When a vacuum-separated HfO2 (111) slab containing 5 cation planes and constructed from the cubic structure (space group Fm-3m) (in-plane lattice relaxed, with areas as cut, bare, held to its symmetry) is calculated with PBEsol on r2SCAN+rVV10 geometries (remark: not checked against measurements), the bulk energy difference ΔE, parent phase minus monoclinic (P21/c) phase is 203.4 meV per cation.
We ran r2SCAN+rVV10 on a free-standing (100) film of 2 cation layers cut from non-polar orthorhombic (Pbcn) ZrO2 (indexed on a 5.0 × 5.6 × 5.2 Å cell, bare) (remark: not checked against measurements) and found that its bulk energy difference ΔE, parent phase minus monoclinic (P21/c) phase is 142.5 meV per cation.
When a free-standing (111) film of 5 cation layers cut from polar orthorhombic (Pca21) Hf0.5Zr0.5O2 (polar axis c, Hf and Zr in alternate planes, with 6 H2O taken up on each face per 45 Å² cell) is calculated with LDA on r2SCAN+rVV10 geometries (remark: not checked against measurements), the bulk energy difference ΔE, parent phase minus monoclinic (P21/c) phase is 43.3 meV per cation.